Relaxed structures from a DFT study of randomly placed Ti atoms on Zr sites in ZrN (Fm-3m); 12.0 per 100 lattice sites, or 24% of the Zr sites

They can include metastable forms, forms that only their symmetry keeps from distorting, and reference structures, such as a clean host or a free molecule. Many lattices were held, and may come from another functional. Learned potentials proposed many of the starting structures, and made any amorphous part.

A periodic cell (104 N, 25 Ti and 79 Zr atoms), relaxed in PBEsol with the lattice free:
208
Lattice="6.7328 -8.9719 6.7298 -11.2005 -6.7106 0.0035 4.4929 -6.7261 -11.217" pbc="T T T"
N -4.471 -15.733 -9.024
Zr -4.455 -13.449 -8.984
N -2.234 -13.448 -9.022
Zr -0.006 -13.422 -8.967
Zr -2.232 -11.204 -8.954
Zr 4.508 -8.98 -8.984
N -2.223 -8.938 -8.965
Zr 0.021 -8.946 -8.963
Zr 2.218 -6.704 -8.989
N 4.485 -6.731 -8.974
N -4.476 -11.201 -8.917
N 0.01 -11.182 -8.927
Zr 2.244 -11.177 -8.949
N 2.253 -8.947 -8.928
N -0.043 -17.925 -6.727
Zr -4.435 -15.731 -6.716
N -2.236 -15.733 -6.7
Zr -0.023 -15.697 -6.702
N 2.253 -15.674 -6.707
N -4.47 -13.411 -6.739
Zr -2.23 -13.415 -6.703
N 0.012 -13.389 -6.719
Zr 2.26 -13.422 -6.7
Zr 6.76 -13.419 -6.656
N -6.666 -11.197 -6.716
Ti -4.461 -11.225 -6.705
N -2.221 -11.194 -6.689
Ti 0.032 -11.185 -6.703
Zr 4.518 -11.214 -6.707
N 6.785 -11.218 -6.719
N 2.218 -11.145 -6.721
N -4.454 -8.95 -6.722
Zr -2.239 -8.967 -6.704
N 0.054 -9.004 -6.741
Ti 2.233 -8.965 -6.709
N 4.453 -8.977 -6.746
N 2.231 -6.786 -6.693
Zr -0.005 -6.71 -6.725
Zr 4.474 -6.735 -6.717
Zr 2.229 -4.51 -6.724
Ti -2.271 -17.92 -6.643
N 4.514 -13.457 -6.648
N -0.048 -20.17 -4.471
Zr 2.286 -20.189 -4.495
N -2.293 -17.937 -4.535
Zr -0.031 -17.926 -4.492
N 2.25 -17.93 -4.463
Zr 4.528 -17.924 -4.5
N 6.749 -17.856 -4.529
N -4.413 -15.756 -4.499
Ti -2.248 -15.739 -4.519
N -0.027 -15.682 -4.467
Zr 2.286 -15.651 -4.455
N 4.565 -15.632 -4.451
Ti 6.738 -15.644 -4.466
N 8.926 -15.617 -4.475
Zr -4.44 -13.434 -4.509
N -2.22 -13.45 -4.493
Zr 0.008 -13.431 -4.484
Ti 4.549 -13.448 -4.458
Ti 8.91 -13.44 -4.481
N 4.558 -11.275 -4.484
Ti 6.767 -11.259 -4.468
Zr -6.705 -11.2 -4.481
N -4.41 -11.201 -4.536
Ti -2.228 -11.205 -4.542
N -0.029 -11.2 -4.54
Zr 2.261 -11.22 -4.494
Zr -4.452 -8.958 -4.509
N -2.224 -8.96 -4.497
Zr 0.015 -8.964 -4.527
Zr 4.49 -8.985 -4.509
N 2.256 -8.925 -4.543
N -4.415 -6.717 -4.545
Ti -2.277 -6.678 -4.54
N -0.002 -6.729 -4.508
Ti 2.265 -6.745 -4.52
N 4.45 -6.741 -4.485
Zr -0.004 -4.503 -4.501
N 2.252 -4.545 -4.471
N 2.325 -13.437 -4.411
N 6.735 -13.45 -4.426
N -6.703 -8.959 -4.414
Zr -2.252 -17.947 -2.296
Zr -4.445 -15.713 -2.279
N -2.207 -15.694 -2.307
N 6.734 -15.63 -2.291
N -4.452 -13.45 -2.257
Ti 6.738 -13.46 -2.315
N 8.907 -13.456 -2.296
Zr -2.201 -13.448 -2.261
Zr 4.51 -11.283 -2.266
N 6.734 -11.287 -2.307
N -2.227 -11.204 -2.319
Zr 0.018 -11.227 -2.255
Zr -2.246 -8.955 -2.277
N 0 -8.96 -2.267
Zr 2.253 -8.958 -2.265
N 4.5 -8.982 -2.256
N -4.545 -8.944 -2.258
N -2.248 -6.705 -2.32
Zr 0.004 -6.713 -2.281
N 2.248 -6.719 -2.296
Zr -2.244 -4.455 -2.266
N 0.002 -4.424 -2.257
Zr 0.011 -20.17 -2.236
N 0.015 -17.922 -2.233
Zr 2.268 -17.924 -2.207
Zr 0.046 -15.662 -2.217
N 2.274 -15.633 -2.175
Zr 4.504 -15.624 -2.225
Ti 2.268 -13.47 -2.201
N 4.506 -13.456 -2.24
N 0.089 -13.447 -2.2
N 2.266 -11.271 -2.244
Zr -4.483 -11.184 -2.247
N -6.72 -11.135 -2.185
N -8.95 -8.957 -2.18
Ti -6.73 -8.972 -2.181
N -6.72 -6.713 -2.192
Zr -4.51 -6.704 -2.246
Zr 4.483 -6.709 -2.243
Zr 2.258 -4.452 -2.217
Ti 0.024 -2.242 -2.224
N 6.677 -13.475 -0.072
N 0.06 -2.235 -0.054
N -2.211 -17.947 -0.011
Zr 0.055 -17.926 0.013
N -4.448 -15.7 -0.011
Zr -2.195 -15.685 0
N 0.096 -15.637 0.015
Ti 2.287 -15.603 -0.004
N 4.449 -15.643 0.043
N -2.154 -13.451 -0.006
Ti 0.056 -13.474 -0.046
N 2.274 -13.508 -0.049
Ti 4.49 -13.491 -0.004
Zr -4.473 -13.434 0
N 0.017 -11.271 -0.006
Zr 2.257 -11.272 -0.017
N 4.492 -11.278 -0.009
Zr 6.725 -11.259 -0.024
Ti -6.755 -11.159 -0.016
N -4.538 -11.19 -0.008
Zr -2.22 -11.215 -0.009
Ti -8.911 -8.964 -0.014
N -6.787 -8.95 -0.042
N -2.264 -8.959 -0.008
Zr 0.006 -8.965 -0.004
N 2.254 -8.98 0
Zr 4.5 -8.975 0.001
Zr -4.544 -8.949 -0.022
N -8.913 -6.776 0.005
Ti -6.741 -6.723 -0.043
N -4.554 -6.7 -0.006
Zr -2.249 -6.707 -0.009
N 0.006 -6.71 -0.002
Zr 2.265 -6.691 0.021
N 4.494 -6.661 0.01
N -6.725 -4.524 -0.035
Zr -4.507 -4.458 -0.035
N -2.234 -4.45 -0.011
Zr 0.036 -4.444 -0.004
N 2.302 -4.418 0.049
Zr -2.256 -2.206 -0.025
Zr 0 -0.015 -0.013
Zr -2.194 -13.454 2.247
N 0.03 -13.456 2.25
Zr 2.258 -13.466 2.218
N 4.496 -13.508 2.174
Zr -4.522 -11.194 2.241
N -2.244 -11.212 2.244
Zr -6.759 -8.985 2.211
N -4.5 -8.948 2.245
Ti 2.285 -4.463 2.191
Zr -2.214 -17.937 2.272
Zr -4.462 -15.703 2.259
N -2.197 -15.699 2.259
Zr 0.052 -15.679 2.252
N -4.468 -13.441 2.259
N -6.783 -11.19 2.256
Zr 0.028 -11.237 2.256
N 2.257 -11.213 2.297
Zr 4.497 -11.233 2.255
N 6.742 -11.231 2.285
Zr -2.24 -8.958 2.251
N 0.012 -8.969 2.266
Zr 2.253 -8.974 2.266
N 4.494 -8.973 2.265
N -2.241 -6.705 2.255
Zr 0.022 -6.702 2.26
N 2.249 -6.661 2.28
Zr 4.469 -6.684 2.257
N 0.068 -4.475 2.251
N -4.464 -15.73 4.493
Zr -2.193 -15.72 4.524
N -2.175 -13.459 4.491
Zr -4.5 -13.427 4.518
Ti 0.03 -13.427 4.541
N 2.2 -13.393 4.468
N 0.068 -11.261 4.49
Zr -2.211 -11.213 4.504
Ti 2.218 -11.213 4.51
N 4.49 -11.196 4.488
Zr 0.04 -8.969 4.538
Zr 4.471 -8.974 4.526
N 2.253 -9 4.556
N 4.482 -6.671 4.552

A periodic cell (104 N, 25 Ti and 79 Zr atoms), relaxed in PBEsol with the lattice free:
208
Lattice="-11.1953 0.0001 -6.7074 -4.497 8.9715 8.9745 4.4973 8.9723 -8.9751" pbc="T T T"
N -6.648 8.941 -13.498
Ti -4.505 8.929 -13.484
N -6.69 6.729 -11.265
Zr -8.928 6.73 -11.207
Zr -4.457 6.756 -11.18
N -8.938 8.978 -11.209
Zr -6.656 8.974 -11.226
N -4.466 9.028 -11.207
Zr -2.275 8.993 -11.172
N 0.002 8.985 -11.195
N -6.642 11.223 -11.203
Ti -4.449 11.201 -11.204
Zr -8.948 4.472 -8.955
Zr -8.936 8.972 -8.957
N -6.623 8.969 -8.977
Ti -4.419 8.982 -8.959
N -2.283 8.969 -8.96
Zr -0.031 8.997 -8.951
N 2.296 8.991 -8.964
N -4.392 11.143 -9.025
N -8.928 11.233 -8.968
Zr -6.66 11.213 -8.966
Ti -2.228 11.224 -8.966
N -6.643 4.486 -8.947
N -8.925 6.722 -8.945
Zr -6.638 6.728 -8.947
N -4.401 6.738 -8.907
Ti -2.301 6.735 -8.944
Zr -8.947 13.493 -8.926
N -6.705 13.455 -8.924
Zr -4.449 11.186 -6.753
N -2.173 11.193 -6.787
Ti 0.01 11.256 -6.777
Zr -2.184 13.417 -6.759
Zr -8.98 2.222 -6.664
N -6.726 2.24 -6.699
Zr -11.217 4.507 -6.651
Zr -6.691 4.498 -6.696
Zr -2.28 4.528 -6.733
N -4.479 4.56 -6.721
Zr -8.967 6.703 -6.68
N -6.645 6.732 -6.726
Ti -4.424 6.73 -6.72
N -2.292 6.736 -6.727
Zr -0.03 6.74 -6.727
N 2.297 6.739 -6.741
N -4.454 8.905 -6.738
Zr -2.258 8.95 -6.746
N -8.936 8.971 -6.705
Zr -6.656 8.957 -6.724
N 0.012 9.035 -6.729
Zr 2.271 8.974 -6.748
N -11.194 11.236 -6.703
Zr -8.933 11.236 -6.714
N -6.688 11.259 -6.718
N 2.211 11.275 -6.737
N -4.495 13.434 -6.733
N -8.909 13.535 -6.706
Ti -6.722 13.471 -6.724
N -6.791 15.649 -6.714
Ti -9.006 15.738 -6.689
N -11.139 15.759 -6.704
Ti -11.15 17.879 -6.672
N -8.964 4.462 -6.647
N 0.013 11.218 -4.554
Zr -11.17 2.243 -4.464
N -4.496 2.321 -4.462
N -11.207 4.523 -4.455
Ti -8.978 4.498 -4.452
N -6.72 4.487 -4.468
Ti -4.445 4.529 -4.508
Zr -0.009 4.491 -4.479
N -2.3 4.555 -4.477
Ti -11.216 6.692 -4.467
N -8.996 6.663 -4.468
Zr -6.668 6.71 -4.494
N -4.426 6.727 -4.547
Ti -2.312 6.731 -4.525
N -0.064 6.732 -4.48
Zr -8.974 8.949 -4.455
Ti -4.446 8.923 -4.498
N -2.289 8.911 -4.501
N -6.655 8.961 -4.487
Zr -0.011 8.97 -4.5
N -4.46 11.145 -4.504
N -8.956 11.225 -4.463
Zr -6.696 11.213 -4.486
Zr -2.227 11.204 -4.496
Zr 2.245 11.236 -4.524
N -11.193 13.516 -4.473
Zr -8.958 13.501 -4.489
N -6.718 13.461 -4.515
Zr -4.477 13.45 -4.485
Zr 0.016 13.46 -4.499
Zr -6.761 15.706 -4.491
N -4.493 15.697 -4.471
Ti -11.152 15.767 -4.509
N -9.022 15.766 -4.508
N -8.972 2.233 -4.407
Zr -6.76 2.26 -4.447
N -11.193 8.905 -4.404
Zr -11.212 11.196 -4.439
N -2.227 13.442 -4.445
N -8.958 4.422 -2.287
Zr -11.185 4.492 -2.266
Zr -8.988 6.711 -2.259
Zr -4.453 6.712 -2.266
N -11.207 6.777 -2.273
Zr -2.252 8.945 -2.259
N -4.478 8.959 -2.304
N -2.238 11.262 -2.251
N -0.036 13.526 -2.258
N -6.782 2.242 -2.171
N -2.255 2.249 -2.227
Zr 0.009 2.225 -2.227
Zr -4.506 2.276 -2.208
Zr -6.722 4.461 -2.239
N -4.487 4.495 -2.239
Zr -2.271 4.512 -2.23
N -0.009 4.473 -2.216
Zr -13.422 6.728 -2.248
N -6.715 6.716 -2.246
N -2.241 6.731 -2.243
Zr -0.02 6.723 -2.237
N -13.39 9.011 -2.198
Ti -11.224 8.974 -2.233
N -9.016 8.964 -2.225
Zr -6.708 8.975 -2.24
N 0.002 8.979 -2.233
Ti -13.421 11.194 -2.214
N -11.25 11.163 -2.217
Zr -8.965 11.223 -2.201
N -6.729 11.222 -2.184
Zr -4.48 11.212 -2.243
Zr -0.004 11.24 -2.246
Zr -11.197 13.458 -2.219
N -8.961 13.48 -2.168
Zr -6.74 13.468 -2.19
N -4.431 13.456 -2.24
Ti -2.21 13.48 -2.231
N -6.724 15.715 -2.167
Zr -4.483 15.696 -2.212
N -2.178 15.652 -2.23
Ti 0.009 15.708 -2.205
N -0.022 2.186 0.012
Zr -2.27 2.276 0.034
Zr -8.957 4.443 -0.001
N -6.661 4.423 0
Zr -11.225 6.722 0.032
N -8.966 6.716 0.001
Zr -6.7 6.7 0.003
N -4.417 6.66 -0.012
Zr -13.465 8.95 0.045
N -2.243 8.901 0.006
Zr -0.013 8.946 0.023
N -11.219 8.964 -0.026
Zr -8.973 8.984 0.003
N -6.727 9.013 0.003
Zr -4.477 8.96 -0.004
N -13.446 11.199 0.001
Zr -11.211 11.21 0.004
Ti -6.746 11.224 0.007
N -4.54 11.213 0.004
Zr -2.243 11.225 -0.011
N -8.92 11.284 0.025
Ti -8.925 13.481 0.025
N -6.783 13.477 0.021
Zr -4.509 13.466 -0.003
N -2.245 13.466 -0.044
Zr 0.005 13.515 -0.018
N -4.529 15.718 0.019
Zr -2.192 15.712 -0.005
N -4.544 2.298 0.057
Ti -4.461 4.462 0.062
N -2.296 4.537 0.054
N -13.508 6.734 0.065
Ti -2.243 6.673 0.077
N -0.057 6.72 0.065
N -4.422 4.427 2.193
Ti -2.279 4.502 2.203
Zr -4.446 6.683 2.22
N -2.18 6.666 2.2
N -4.474 8.949 2.248
Zr -6.731 8.984 2.242
N -6.733 11.24 2.199
N -4.504 13.468 2.245
Zr -8.988 6.707 2.252
N -6.717 6.713 2.254
N -13.518 8.917 2.326
Zr -2.214 8.947 2.265
Zr -11.258 8.953 2.277
N -8.995 8.986 2.254
Zr -4.489 11.214 2.252
N -2.247 11.202 2.295
Zr -8.966 11.257 2.253
Zr -2.232 13.465 2.252
N -2.238 4.5 4.432
Zr -6.712 6.709 4.519
N -4.473 6.728 4.547
N -11.294 8.978 4.516
Zr -8.986 8.982 4.505
N -6.725 8.976 4.501
Zr -4.469 8.968 4.507
Zr -6.754 11.239 4.497
N -4.442 11.212 4.498
N -2.254 13.402 4.488
N -4.491 8.911 6.802
Zr -6.713 8.959 6.761

A periodic cell (104 N, 25 Ti and 79 Zr atoms), relaxed in PBEsol with the lattice free:
208
Lattice="-0.0006 -8.9602 8.9607 -4.5017 8.9877 8.9885 -13.4362 -2.2302 -2.2294" pbc="T T T"
Ti -6.769 -2.258 0.045
N -13.421 -2.219 0.013
Zr -11.154 -2.229 0.014
Zr -8.956 -0.008 0.032
N -6.725 -0.041 0.016
N -8.901 -2.29 0.055
Zr -11.154 -4.476 2.24
N -8.958 -4.467 2.195
Ti -8.936 -2.237 2.225
N -6.782 -2.227 2.204
Zr -4.512 -2.227 2.23
Zr -2.26 0.039 2.238
N -4.503 0.075 2.243
N -13.424 -4.467 2.273
Zr -13.437 -2.211 2.271
N -11.137 -2.226 2.268
N -2.252 -2.229 2.25
N -13.437 0.044 2.266
Zr -11.155 0.025 2.281
N -8.959 0.002 2.314
Zr -6.76 0.018 2.257
Ti -8.983 2.225 2.273
N -8.959 -6.711 4.435
N -8.967 -2.17 4.446
N -8.967 2.206 4.438
Zr -13.434 -8.953 4.51
Zr -11.198 -6.722 4.509
Zr -6.722 -6.712 4.496
Zr -13.458 -4.478 4.546
N -11.201 -4.458 4.5
Zr -8.95 -4.465 4.483
N -6.727 -4.472 4.539
Zr -4.503 -4.493 4.528
N -2.239 -4.49 4.506
N -13.451 -2.218 4.537
Zr -11.176 -2.192 4.518
Zr -6.761 -2.216 4.503
N -4.505 -2.228 4.498
Zr -2.249 -2.236 4.508
Zr -13.425 0.037 4.544
Ti -8.968 0.02 4.5
N -6.792 0.008 4.545
Zr -4.515 0.04 4.508
N -2.261 0.023 4.5
Zr -11.195 2.242 4.515
Zr -6.736 2.228 4.485
Zr -15.683 2.266 4.506
N -4.502 2.261 4.484
Zr -2.274 2.266 4.494
N -13.46 -6.713 4.558
N -11.149 0.029 4.563
N -13.44 2.281 4.565
Zr -13.429 -11.166 6.716
N -8.996 -8.966 6.738
N -13.404 -8.882 6.726
Ti -11.207 -8.925 6.734
N -2.295 -6.765 6.728
Ti -13.41 -6.698 6.746
N -11.25 -6.745 6.741
Zr -8.97 -6.712 6.734
N -6.683 -6.67 6.734
Ti -4.493 -6.692 6.743
N -8.918 -4.457 6.728
Zr -8.972 -2.195 6.735
N -6.739 -2.23 6.722
Ti -11.231 0.019 6.75
N -8.972 0.012 6.68
Ti -6.714 0.047 6.721
N -4.555 0.042 6.742
N -11.254 2.214 6.75
Zr -8.976 2.213 6.715
N -6.693 2.201 6.726
Ti -4.517 2.228 6.733
N -2.295 2.254 6.749
N -4.487 4.44 6.726
N -8.985 4.5 6.729
Zr -6.725 4.48 6.725
N -13.502 -4.501 6.768
Zr -11.224 -4.459 6.759
Ti -6.684 -4.516 6.762
N -4.539 -4.523 6.797
Zr -2.277 -4.48 6.782
N -15.682 -2.278 6.82
Zr -4.512 -2.253 6.766
Zr -13.444 -2.213 6.796
N -11.207 -2.17 6.815
N -2.263 -2.239 6.809
Zr -15.685 0.01 6.776
Zr -2.276 0.013 6.766
N -13.393 0.07 6.769
N -15.626 2.254 6.754
Ti -13.426 2.261 6.758
Zr -15.656 4.497 6.758
N -13.448 4.455 6.804
Zr -11.242 4.518 6.759
Zr -13.438 6.745 6.771
Zr -13.435 -8.915 8.949
N -11.2 -8.941 8.941
Zr -4.487 -8.924 8.948
N -2.243 -8.926 8.904
N -13.451 -6.67 8.938
N -6.677 -4.474 8.918
N -11.219 -0.02 8.934
N -6.736 0 8.921
Zr -11.2 -6.706 8.972
N -8.951 -6.72 9.027
Zr -6.695 -6.688 8.969
Zr -2.275 -6.677 8.957
N -4.481 -6.65 8.969
Zr -8.964 -4.458 8.981
Ti -4.517 -4.49 8.955
N -15.687 -4.393 8.985
Zr -13.478 -4.412 8.995
N -11.211 -4.399 8.988
N -2.254 -4.409 8.979
N -4.451 -2.287 8.978
Ti -15.702 -2.235 9.01
Ti -11.185 -2.199 9.002
N -9.021 -2.231 9.019
Zr -6.74 -2.242 8.954
Ti -2.247 -2.243 8.983
N -15.723 -0.034 8.998
Zr -13.435 0.008 8.997
Zr -8.994 -0.011 8.955
Zr -4.477 0.011 8.98
Zr -6.705 2.233 8.963
N -4.473 2.235 8.975
Zr -15.65 2.263 8.996
N -13.451 2.313 8.994
Zr -11.258 2.263 8.977
N -8.979 2.253 8.972
Zr -17.933 4.512 8.997
N -15.629 4.507 8.99
Ti -13.431 4.513 9.016
N -11.276 4.548 8.988
Zr -9.001 4.52 8.983
N -6.742 4.497 8.976
Zr -4.486 4.469 8.98
N -4.489 6.749 8.974
N -9.051 6.774 8.973
Zr -6.745 6.768 8.969
N -13.445 -2.199 9.057
N -4.495 -4.505 11.146
Zr -13.445 -6.665 11.227
N -11.148 -6.682 11.224
N -6.73 -6.713 11.207
Ti -4.476 -6.681 11.182
N -2.301 -6.675 11.204
N -15.678 -6.627 11.21
N -8.975 -4.469 11.205
Zr -6.73 -4.484 11.187
Ti -15.663 -4.402 11.213
N -13.492 -4.383 11.228
Zr -11.203 -4.407 11.219
Zr -2.264 -4.435 11.176
N -15.621 -2.259 11.17
Ti -13.461 -2.241 11.206
N -11.226 -2.213 11.213
Ti -9.013 -2.206 11.211
N -6.781 -2.237 11.199
Zr -4.45 -2.224 11.193
Zr -15.67 0.002 11.207
N -13.448 0.029 11.229
Zr -11.226 -0.02 11.218
N -8.97 -0.042 11.205
Zr -6.721 0.008 11.213
N -4.428 0.053 11.212
N -6.684 2.249 11.222
Ti -4.474 2.23 11.235
Zr -17.924 2.258 11.239
N -15.632 2.254 11.239
Ti -13.448 2.305 11.223
N -11.269 2.258 11.228
Zr -8.984 2.25 11.229
N -4.475 4.436 11.228
Zr -11.267 4.521 11.206
N -8.993 4.507 11.249
Zr -6.724 4.486 11.231
N -15.686 -4.451 13.41
Zr -8.989 -4.451 13.425
N -6.734 -4.472 13.431
Zr -4.479 -4.473 13.44
Zr -15.669 -2.211 13.447
N -13.395 -2.204 13.423
Ti -11.21 -2.21 13.399
N -9.031 -2.227 13.397
Zr -6.756 -2.212 13.443
N -4.449 -2.225 13.438
Zr -4.459 0.014 13.439
N -4.489 2.25 13.417
Zr -13.446 -4.427 13.453
N -11.215 -4.405 13.466
N -15.697 0.031 13.521
Zr -13.455 0.017 13.46
N -11.221 -0.026 13.461
Zr -8.983 0.007 13.47
N -6.719 0.018 13.503
Zr -6.741 2.246 13.486
N -8.982 2.257 13.537
N -15.688 -2.154 15.706
N -11.223 -2.209 15.703
Zr -9 -2.197 15.694
N -6.744 -2.173 15.691
Zr -4.493 -2.206 15.68
Zr -11.206 0.023 15.716
Ti -6.773 0.042 15.705
N -4.54 0.026 15.693
N -8.94 0.093 15.707
